According to PBE0, trigonal Al3AsSb2 in P3m1 (-1.5% biaxial strain in the (11-20) plane) has a theoretical lowest direct band-gap energy E_dir of 1.616 eV. According to HSE06@PBE, a free-standing 2D crystal of In2GaSe2S (-1.5% uniaxial strain along a shortest lattice vector) has a theoretical lowest direct band-gap energy E_dir of 2.406 eV. At the rev-vdW-DF2 level, tetragonal BaSnO2 in P4mm (on the lattice of PbSnO2) shows a theoretical lowest direct band-gap energy E_dir of 1.574 eV. According to EAM (force field), cubic Pd3Fe in Pm-3m (on the lattice of Ni3Fe) has a modulus of rigidity (Hill average) of 97.71 GPa, an aggregate Young's modulus Y (VRH) of 275.2 GPa, a single-crystal elastic constant C11 of 548.0 GPa, a single-crystal elastic constant C12 of 477.2 GPa, a single-crystal elastic constant C44 of 187.2 GPa and a Voigt-Reuss-Hill Poisson ratio ν_VRH of 0.408. At the PW91 level, orthorhombic RhAl5 in Amm2 (+1.5% uniaxial strain along [010]) shows a theoretical energy gap of 0.00 eV. According to PBE+D3(BJ), LiTi3Se6 in P-3m1 (+2.4% biaxial strain in the (0001) plane, other dimensions held) has a DOS within ~0.2 eV of E_F of 0.479 states/eV per atom, an E(ε) − E(0) of 10.37 meV/atom and an average in-plane stress (tensile positive) of 3.398 GPa. At the PBE+D3(BJ) level, rhombohedral MgZnGe2O6 in R3 shows a theoretical lowest direct band-gap energy E_dir of 3.136 eV. At the r²SCAN level, Mg2AgCd in Fm-3m shows a minimum optical phonon frequency ω_min at the Γ point (imaginary modes negative) of 79.67 1/cm. At the PBEsol level, monoclinic BiInO2Se in P2/m (at 10 GPa) shows an a-axis length of 4.858 Å, a lattice constant b of 3.242 Å, a c lattice constant of 5.663 Å, a ρ of 8.414 g/cc, an average nearest-neighbor distance of 2.274 Å and a Bi-site bond length averaged over the 2 nearest neighbours of 2.218 Å. According to r²SCAN, IrPt7Si8 in Pm has an a-axis length of 5.567 Å, a lattice constant b of 7.196 Å, a c lattice constant of 5.971 Å, a ρ of 12.37 g/cc, an average nearest-neighbor distance of 2.414 Å and a conventional unit cell angle β of 90.22 deg. At the PBEsol level, thortveitite-type indium digermanate in C2/m (-1% uniaxial strain along [001]) shows a longest Ge–X distance (X = first-shell neighbor) of 1.765 Å and a ⟨ε_⊥⟩ of 0.361 %. At the PBEsol level, orthorhombic In7NP3As3 in Imm2 (+0.75% biaxial strain in the (001) plane) shows a volume per atom of 25.0 Å^3/atom. At the rSCAN level, monoclinic indium(II) selenide shows an effective mass of electrons of 0.21 m₀. Experiment gives InSe (phase not stated) an electron mass of 0.143 m_e. According to SCAN, AlB2-type hafnium diboride (+1.6% uniaxial strain along [0001]) has a DOS within ~0.2 eV of E_F of 0.096 states/eV per atom, an E(ε) − E(0) of 2.776 meV/atom and a uniaxial tensile stress (negative in compression) of 6.502 GPa. At the PET-MAD-S 1.6 (machine-learned potential) level, layered LiTiO2 shows a volume per atom of 9.0 Å^3/atom. According to r²SCAN, HfZr3O8 in C2/c (remark: doubtful: it includes the strain energy of another functional's geometry) has a formation energy of -3.80 eV per atom. According to PBEsol, Ba2ZrPbO6 in P4/mmm (on the lattice of Ba2ZrTiO6) has an effective mass of electrons of 0.32 m₀. At the PBEsol level, orthorhombic PdSn in Pnma (+1% biaxial strain in the (100) plane) shows a DOS within ~0.2 eV of E_F of 0.244 states/eV per atom and an average in-plane stress (tensile positive) of 1.053 GPa. According to RPBE+D4+SOC, trigonal Hg2Mg4Se3Te3 in P3m1 has a theoretical energy gap of 0.00 eV. According to PBEsol, hexagonal TaMo2N3 in P-6m2 (+2% uniaxial strain along [0001], other dimensions held) has a DOS within ~0.4 eV of E_F of 0.414 states/eV per atom, an E(ε) − E(0) of 10.09 meV/atom and a uniaxial tensile stress (negative in compression) of 15.41 GPa. According to SevenNet-0 (machine-learned potential), rhombohedral LiAgCl2 in R-3m (remark: without LO-TO splitting) has a top zone-centre optical mode of 304 1/cm. According to PBE, tetragonal CeLaTa2Te2 in P4mm has an a-axis length of 4.154 Å, a c lattice constant of 10.27 Å, a ρ of 8.401 g/cc and an average nearest-neighbor distance of 3.028 Å. According to r²SCAN, monoclinic CsLuC2O6 in C2/c has an effective mass of electrons of 1.06 m₀. According to PET-MAD-S 1.6+D3(BJ) (machine-learned potential), tetragonal NaLaZr2O6 in I-42m (+2% biaxial strain in the (001) plane, other dimensions held) has an E(ε) − E(0) of 11.11 meV/atom and an average in-plane stress (tensile positive) of 6.334 GPa.